Calculated properties

When the Σ = 3 (112)/[11̄0] symmetric tilt boundary in CsCl-structured NiAl (pulled along its normal at 0 K with the lateral lattice held, 44-site bicrystal 4.0 Å across at its narrowest with boundaries 13 Å apart) is calculated with DFT-PBEsol (remark: not checked against measurements), the relative ideal tensile strength change compared with the pristine crystal tensioned along the same axis in its primitive cell is -16.1 %.